Simulation summary

Compound; Case; Method; Remark; Adsorption energy of the reacted state relative to the gas-phase molecule (negative if exothermic) [eV]
Cl2 on Si(100)-(2×1) bearing an OH–H pair on every dimer in the same-side (non-alternating) arrangement along the row; coverage 0.85 per nm², reacted: split into 2 × Cl (on Si), 1 Cl-Cl bond opened; HSE06-D3//r2SCAN+rVV10; "not checked against measurements; other products may be lower"; -3.76
HNEtMe adsorbed on α-quartz SiO2(0001) with 9.7 geminal silanols per nm²; coverage 0.70 per nm², reacted: C3H10N (with H from the surface, unbound); r2SCAN+rVV10; "this method missed its lab check; other products may be lower"; -0.93
HCl adsorbed on hydroxylated monoclinic HfO2(001), with 7.6 bridging OH per nm²; coverage 0.95 per nm², reacted: split into Cl (on Hf) and H (on O), 1 Cl-H bond opened; ωB97M-V//r2SCAN+rVV10; "not checked against measurements; other products may be lower"; -1.63